DFT results

clean Si(100)-p(2×2) surface with asymmetric dimers, S atom (bonded to 2 Si of the surface) of adsorbed atomic S, 0.85 nm⁻² coverage by r2SCAN+rVV10 -> shortest bond length S-Si (to the surface) 2.15 Å, longest bond length S-Si (to the surface) 2.19 Å, height above the adsorbate-free surface's top heavy atom 1.4 Å